Computed values

Compound & Space group & System & Theory & Result \\
\hline
InGa3N4 (indium gallium nitride) & P3m1 & uniaxial strain ∥ [0001]: -2.4%, transverse dimensions constant & MACE-MPA-0 (machine-learned potential) & strain energy per atom 7.230 meV atom⁻¹; stress along the uniaxial loading direction (positive for tension) -7.653 GPa \\
yttrium monotelluride (YTe) & P-6m2 & - & DFT (PBE) & mass per unit volume 6.074 g/cm³; avg. NN distance rNN 3.119 Å; a-axis length 4.108 Å; lattice constant c 4.050 Å; avg. NN distance at the Y site (6 neighbors) 3.119 Å \\